Simulation summary

DD-PBE0 on HSE06 geometries gives a vanadium-for-Si substitution in 4H-silicon carbide [P63mc] (4H polytype, charge -1, spin 1, on the quasi-cubic site of Si, about C3v symmetry, nucleus: V with 4 C at 2.02 to 2.06 Å, part of the defect and with the most spin) (remark: not checked against measurements) a ⁵¹V nuclear quadrupole coupling constant (NQCC) of -0.83 MHz.